{"compound": "amorphous SiO2 with 4.1 OH per nm²", "system": "reaction [CH3O3S]* + MoO2Cl2 → Cl* + [CH3O3S]MoO2Cl at a full inhibitor layer of methanesulfonic acid (bound by MeSO3H + OH* → CH3SO3* + H2O; 3.4 per nm²), 1.45 nm² cell", "method": "ωB97M-V//r2SCAN+rVV10", "remark": "not checked against measurements; one patch of a glass that a learned potential made; the slab has a lower form", "reaction energy from the separated reactants to the adsorbed products [eV]": -0.17, "ΔE_rxn (separated reactants → separated products) [eV]": 0.67}
{"compound": "initially bare amorphous HfO2, after adsorbing 7.5 HBr per nm²", "system": "removal of one surface atom as HfBr4(g), 1.20 nm² cell", "method": "RPBE//r2SCAN+rVV10", "remark": "not checked against measurements; a rebuilt layer, which a real surface needn't reach; an upper bound; one patch of a glass that a learned potential made", "energy required for removal at the least strongly held site found, any ligands being taken from the surface [eV]": 0.33}
{"compound": "amorphous InGaO_x (In/Ga = 1/1)", "system": "O atom (of a hydroxyl; neighbours Ga at 1.94 Å (which has 5 O), In at 2.18 Å (6 O), In at 2.54 Å (6 O); H at 1.022 Å; 1.02 Å from the defect) at interstitial H (charge +1; as a hydroxyl; nearest metals Ga at 2.4 Å, Ga at 2.5 Å, In at 2.5 Å, In at 2.6 Å and Ga at 3.1 Å), 1 eV smearing, energy calibration from the experimental ZnO peak position", "method": "LAK with a full core hole on r2SCAN geometries", "remark": "not checked against measurements; a learned potential made the glass", "O K-edge XAS peak cross-section (1st of 2 peaks) [Mb]": 0.94, "cross section at the 2nd of 2 maxima in the O K-edge NEXAFS [Mb]": 1.20}
{"compound": "SiMe3(NMe2) adsorbed on bare amorphous InGaZnO4", "system": "intact molecule, surface coverage 0.86 nm^-2", "method": "RPBE-D3//r2SCAN+rVV10", "remark": "not checked against measurements; one small patch, and a learned potential made the glass", "adsorption energy E_ads (negative = exothermic) [eV]": -1.81}
{"compound": "diamond cubic Si", "space_group": "Fd-3m", "system": "Y on Si's site, charge -1, Y relaxed off the site", "method": "HSE06 hybrid DFT", "remark": "from a small supercell, whose images affect the defect strongly", "distance r(Y–Si) to the 3 nearest Si atoms adjacent to Y or to its site before relaxation [Å]": 2.78, "distance r(Y–Si) to the 4th nearest Si (counting atoms neighbouring Y or its site before relaxation) [Å]": 2.87}
{"compound": "Cu monomer on Ru(0001) with a quarter of the first-layer atoms replaced by Bi", "method": "transition-state theory on r2SCAN+rVV10 with PBEsol's prefactor", "remark": "not checked against measurements; the slab's magnetism may be an artefact; the clean slab's structure differs between functionals; the added element's arrangement is assumed", "single-path hopping rate in the most favourable direction at 25 °C [s⁻¹]": 37, "single-path hopping rate in the most favourable direction at 100 °C [s⁻¹]": 6200, "single-path hopping rate in the most favourable direction at 250 °C [s⁻¹]": 2.1e+06, "single-path hopping rate in the most favourable direction at 400 °C [s⁻¹]": 5.4e+07}
{"compound": "adsorbate-free Mo(110)", "system": "C atom (bonded to H, 2 C and Mo, and to Mo of the surface; C-C 1.44 to 1.48 Å, C-Mo 2.40 Å, C-surface Mo 2.55 Å; one of 2 alike) of intact adsorbed Mo(C6H6)2, adsorption density 0.89 nm⁻²", "method": "r2SCAN ΔSCF on r2SCAN+rVV10 geometries", "remark": "its lab check passed, but had no case like this; partly dissociated, with a bond stretched by over 18%; at best metastable, as a reacted form is lower", "binding energy of the C 1s photoemission line (zero at the Fermi level, calibrated using one measured line) [eV]": 284.44}
{"compound": "0.25 ML O(fcc)/Ir(111)-(2×2)", "system": "C atom (bonded to 3 H and N; C-N 1.46 Å; one of 8 alike) of intact adsorbed Ta(NMe2)5, adsorption density 0.98 nm⁻²", "method": "PBEsol ΔSCF on r2SCAN+rVV10 geometries", "remark": "not checked against measurements; at best metastable, as a reacted form is lower", "C 1s XPS chemical shift vs. C bonded to 3 H and N in gas-phase Ta[N(CH3)2]5 (adsorbate-free surface work function added) [eV]": 0.46}